the reaction SiFI2* → SiFI* + I* on Si-terminated NiSi2(111) by rev-vdW-DF2 (remark: not checked against measurements) → ΔE_rxn (species adsorbed separately) -0.07 eV
gaseous Mo(C4H6)(CO), name: (butadiene)(carbonyl)molybdenum by ωB97M-V//ωB97X-D3(BJ) (remark: a ground state's spin is unsure) → energy of the relaxed cation relative to the cation at the neutral geometry -0.31 eV, anion energy change on optimisation from the neutral molecule's geometry -0.04 eV
cubic Y2O3 (space group Ia-3), Au on Y's site, on the 24d site with 6 O neighbours at a mean 2.28 Å by DD-RSH-CAM (remark: this charge state isn't settled) → shortest Au–O bond length, q = -2 2.03 Å, Au displacement from the ideal lattice site, charge state -2 1.16 Å
monoclinic ZrO2 (space group P21/c), Hf on Zr's site next to interstitial H, charge -1, C1 symmetry, atom: the defect's H, with 3 Zr and 4 O as neighbours by r²SCAN → Einstein wavenumber ν̃_E in the stiffest direction with the remaining atoms held fixed 1427 cm⁻¹, single-atom vibrational frequency along the axis of intermediate stiffness with all other atoms frozen 1336 cm⁻¹, lowest principal Einstein frequency of the atom with the rest of the lattice held fixed 887 cm⁻¹
chlorine-terminated Si(001) 2×1 surface, band of the symmetric Si-Cl stretch of Cl bonded to Si (mixed with the Ge-Si stretch of Si bonded to three Cl and Ge; skeletal bend at Si bonded to three Cl and Ge; one mode per cell) at the reacting site after the step SiCl2(g) + Cl* → SiCl3* (at a surface Ge atom next to Ge), supercell cross-section 2.4 nm² by GGA-PBEsol (remark: the product may have lower forms) → harmonic vibrational frequency 498 cm⁻¹
wurtzite Al0.67Sc0.33N with B on 8.33% of the cation sites, (0001) film at -3% biaxial strain, one quasi-random Al28Sc16B4N48 cell by HSE06 on r2SCAN+rVV10 geometries (remark: this method missed its lab check) → calculated VBM–CBM gap (counting any defect levels) 3.87 eV
beta-Si₃N₄, Taᵢ defect, charge -2, spin 1/2, about C1 symmetry, nucleus: Si with 4 N at 1.78 to 1.83 Å, 2.58 Å from the atom with the most spin by HSE (remark: a lower, rearranged state exists; the isotropic part lacks core polarization) → eigenvalue of A(²⁹Si) closest to zero 14.2 MHz, intermediate-magnitude principal value of the ²⁹Si hyperfine tensor 16.0 MHz, ²⁹Si HF tensor principal value Aii (largest in magnitude) 16.5 MHz
wurtzite GaN, Irᵢ defect, lowest-energy configuration for each charge state by HSE (remark: not checked against measurements) → relaxation volume in charge state +3 with the Fermi level at the valence band maximum 16.4 Å³, Ω_rel for q = +3 with EF at the conduction-band minimum 34.7 Å³, rate of change of the formation energy with equibiaxial tensile strain in (001), charge +3, Fermi level at the top of the valence band -462 meV/%, ∂E_form/∂ε for [100] uniaxial loading with free lateral relaxation, tensile strain positive, charge +3, Fermi energy at the VBM -157 meV/%